Computed values

Ruddlesden–Popper Ba<sub>3</sub>O<sub>7</sub>Sn<sub>2</sub>, Ba vacancy (VBa), site 4e at 0 0 0.19 by HSE06 (remark: further charges may be stable) => transition level above valence band (+2/-1) 0.56 eV, transition level below conduction band (+2/-1) 2.98 eV, transition level above valence band (-1/-2) 0.83 eV, transition level below conduction band (-1/-2) 2.71 eV
orthorhombic scandium tungstate, F incorporated on the O sublattice (FO), site 8d at 0.17 0.36 0.2 by r²SCAN with HSE06 band edges => unpaired electrons (charge +1) 0.00, unpaired electrons (charge 0) 1, unpaired electrons (charge -1) 0.00
ottemannite tin sesquisulfide in Pnma, (001)-oriented surface, S-terminated, with Sn beneath, from the bulk band edges by r²SCAN+rVV10 => electron affinity 4.60 eV; vs measured: Sn2S3 (Pnma): electron affinity 3.56 eV (single crystal, 300 K, XPS and IPES)
CuPt-ordered AsGa<sub>2</sub>P in R3m, O incorporated on the P sublattice (OP) by r²SCAN with HSE06 band edges (remark: further charges may be stable) => zero phonon line (hole capture at charge 0) 0.97 eV, relaxation energy (hole capture at charge 0) 0.44 eV, mean phonon energy (hole capture at charge 0) 25 meV, lower bound on the Huang Rhys factor (hole capture at charge 0) 17.6, classical barrier to nonradiative capture (hole capture at charge 0) 0.16 eV, emission peak if radiative (hole capture at charge 0) 0.53 eV
c-boron arsenide, vacancy–As complex (VB–AsB) by HSE06 => binding energy (positive if they attract) (Fermi level at the valence band's top) 0.74 eV, binding energy (positive if they attract) (Fermi level at mid-gap) 2.21 eV, binding energy (positive if they attract) (Fermi level at the conduction band's bottom) 1.61 eV, binding energy (positive if they attract) (between neutral defects) 2.57 eV
NiSbZn in F-43m, dilute W solute by r²SCAN (remark: it replaces Zn; with a chemical potential of -0.22 eV for the replaced atom) => heat of solution from its element 0.95 eV
Bi<sub>3</sub>O<sub>7</sub>V in P-1, (001)-oriented surface, Bi-terminated, with O beneath by r²SCAN => surface energy 0.36 J/m2
C<sub>6</sub>H<sub>4</sub>CuN<sub>5</sub> in P-1, (122)-oriented surface, CuN-terminated, with N beneath by r²SCAN+rVV10 => outer atoms move out from slab middle (N) -0.13 Å, outer atoms move out from slab middle (Cu) -0.66 Å
FNaO<sub>4</sub>PY in C2/m, Cr incorporated on the Y sublattice (CrY) by HSE06 (remark: further charges may be stable) => transition level above valence band (-2/-3) 7.11 eV, transition level below conduction band (-2/-3) 0.41 eV
HgRh<sub>2</sub>Se<sub>4</sub> in Fd-3m, H at an interstitial site (H<sub>i</sub>), in the growth that favours it most by r²SCAN with HSE06 band edges => formation energy with Fermi level in mid gap 1.50 eV
CuInTe2 in I-42d, (001) surface, ending in half a plane of Te over CuIn by r²SCAN+rVV10 => surface energy 0.63 J/m2
CaCuAuSi<sub>2</sub> in I4/mmm, random alloy by r²SCAN => mean nearest neighbour distances (Cu–Si) 2.44 Å, mean nearest neighbour distances (Au–Si) 2.53 Å
C<sub>2</sub>H<sub>6</sub>O<sub>6</sub>P<sub>2</sub>Pu in P2<sub>1</sub>/c, (100)-oriented surface, H-terminated, with 2 H beneath by r²SCAN+rVV10 => outer atoms move out from slab middle (H) 0.03 Å
MgTe<sub>3</sub>Zn<sub>2</sub> in Cc, Zn-on-Te antisite defect (ZnTe), site 4a at 0.37 0.24 0.63 by DD-RSH-CAM => transition level above valence band (-1/-2) 2.48 eV, transition level below conduction band (-1/-2) 0.65 eV
BaTi<sub>4</sub>O<sub>9</sub> (barium tetratitanate) in Pmmn, K incorporated on the Ba sublattice (KBa) by r²SCAN with HSE06 band edges => unpaired electrons (charge +2) 1, unpaired electrons (charge +1) 0.00, unpaired electrons (charge -1) 0.00
Be<sub>2</sub>SeTe in I-42d, Be self-interstitial (Be<sub>i</sub>) by r²SCAN with HSE06 band edges => unpaired electrons (charge +2) 0.00, unpaired electrons (charge +1) 1, unpaired electrons (charge 0) 0.00, unpaired electrons (charge -1) 1